Simulation summary

Calculations on Zr6AlSb (C2/m) with SevenNet-l3i5 (machine-learned potential) yield a bulk modulus B of 85 GPa.

With DFT-PBEsol, we obtain for TaVC2 (P4/mmm) a bulk modulus B of 329 GPa.

Measurements on Pd (Fm-3m) find a bulk modulus of 189 GPa (fcc, 293 K, adiabatic). Calculations on Pd (palladium) (Fm-3m) with DFT-PBE yield a bulk modulus B of 169 GPa.

With MACE-MPA-0 (machine-learned potential), we obtain for InAl2Sb3 (P3m1) a bulk modulus B of 46 GPa.